[ωB97X-D3(BJ)] gaseous ScCl2(NEtMe)⁻, doublet, anion of: dichloro(ethylmethylamido)scandium: zero-point energy = 3.025 eV
[CCSD(T)//PBE0-D3(BJ)] gas-phase reaction GaH2(OtBu) → GaH2 + OtBu (remark: not checked against measurements): bond dissociation enthalpy at 298 K = 410.6 kJ/mol
[RPBE//rev-vdW-DF2] bond scission of adsorbed CHC(C)OH that gives CHC(C)O* and H* on copper (111): activation barrier from the adsorbed reactant = 1.73 eV
[DFT (r2SCAN)] P21/c-phase HfO2 with 25% Zr on cation sites, the dopants filling adjacent cation planes in turn, with the plane normal along the polar phase's b axis, no applied stress or strain, modeled with a Hf24Zr8O64 cell: shortest edge of the pseudocubic cell = 5.124 Å, middle edge of the pseudocubic cell = 5.192 Å, longest edge of the pseudocubic cell = 5.303 Å
[optB86b-vdW] bilayer of MoSSe (S-Mo-Se from the bottom) in AbA CaC stacking, sites labeled bottom to top, uppercase for anions and lowercase for cations (remark: not checked against measurements): valence band maximum relative to the vacuum above = -4.654 eV, conduction band minimum relative to the vacuum above = -3.787 eV
[r²SCAN+rVV10//rev-vdW-DF2] Mo(CO)6 on CO/Mo(110) at a precoverage of 9.1 CO/nm², slab cell with a surface area of 1.75 nm² (remark: a rough estimate, and no saddle; the path's top lies elsewhere): energy to press the molecule through the layer, relative to the gas = -0.09 eV
[transition-state theory on rev-vdW-DF2//r²SCAN+rVV10] bare W(110), reaction Mo(cht)(CO)3 → C10H7MoO3* + H* (by C-H scission; Mo(cht)(CO)3 = tricarbonyl(cycloheptatriene)molybdenum) at a full inhibitor layer of aniline (bound by aniline → C6H6N* + ½ H2; 2.0 per nm²), less one molecule per cell,, 1.48 nm² cell, gas at 10 Pa (remark: not checked against measurements; with estimated vibrations): log10 of the net rate per site in s⁻¹, ignoring competing reactions (150 °C) = 4.2, log10 of the net rate per site in s⁻¹, ignoring competing reactions (250 °C) = 4.1, log10 of the net rate per site in s⁻¹, ignoring competing reactions (350 °C) = 4.1
[r²SCAN ΔSCF on r²SCAN+rVV10 geometries] (0001)-oriented hexagonal La2O3 with a hydroxylated surface carrying 10.0 OH sites per nm², N atom (in C6H18HfN3; bonded to 2 C and Hf; accepting an H bond from O; one of 3 alike) of the adsorbed product of the step O-H* + Hf(NMe2)4 → O-Hf(NMe2)3* + HNMe2, adsorbed at a surface density of 0.83 × 10¹⁴ per cm² (remark: its lab check passed, but had no case like this; one of several forms of this termination; the surface is metastable, as it has a lower form; the product may have lower forms; a little less sure, as it converged slowly): core-level N 1s binding energy (from the vacuum level of the adsorbate-free surface, calibrated to one measured line) = 400.97 eV
[r²SCAN-D4//ωB97X-D3(BJ)] gas-phase ion-pair formation e⁻ + WCl5(OMe2) → WCl4(OMe2)⁺ + Cl⁻ + e⁻ (remark: not checked against measurements): thermochemical threshold energy at 0 K = 6.62 eV
[r²SCAN+rVV10] hydrogenated a-Si containing 10 atomic percent hydrogen (represented by H12Si108), one NH3 molecule, most stable site in a single supercell, center 2.58 Å from the nearest unperturbed host atom, shortest guest–host distance d(H–H) = 1.88 Å (remark: not checked against measurements; a learned potential made the glass; bonds of the glass change): solution energy (from the free gas, negative if bound) = -1.16 eV, zero-point correction to the solution energy = 0.12 eV
[hybrid DFT (HSE06)] HfZrO4 in P-1, interstitial As, an ordered alloy: distance from the As atom to its nearest neighbour, O (charge +5) = 1.75 Å, distance from the As atom to its nearest neighbour, O (charge +3) = 1.72 Å, distance from the As atom to its nearest neighbour, O (charge +1) = 2.05 Å, distance from the As atom to its nearest neighbour, O (charge -1) = 1.90 Å, distance from the As atom to its nearest neighbour, Zr (charge -3) = 2.49 Å
[DD-r²SCAN] diamond cubic Si, rhodium in an interstitial position, total spin moment of 1 μB in the 0 charge state and 0 μB in the -1 charge state: transition level above valence band (0/-1) = 0.55 eV, transition level below conduction band (0/-1) = 0.60 eV